First-principles data

r2SCAN ΔSCF on HSE06 geometries predicts that an O atom (bonded to 3 Hf at 1.98 to 2.27 Å; 3.7 Å from the defect's centre; 2.1 Å into the amorphous HfO2 from the interface) at an O vacancy (charge +2; 2.7 Å into the amorphous HfO2 from the interface) in a stack of Si(001)–HfO2 interface (remark: atoms' shifts narrowly missed their lab check; one small model of the interface; includes a wider rearrangement of the stack; atoms move off their sites) has an O 1s core-level shift (CLS) referenced to the same atom in the defect-free cell of 0.60 eV.